Computed values

PtNi₂IrSc₂ in C2/c by r²SCAN → E_form -0.79 eV atom⁻¹